Computed values

| Crystal | Method | Remark | Defect formation energy at the boundary minus that of the same defect in bulk Al3Sc [eV] |
|---|---|---|---|
| diffusion of the Al self-interstitial along the Σ5 (210)[001] symmetric tilt grain boundary in L12 Al3Sc | DFT-PBEsol | not checked against measurements | -2.93 |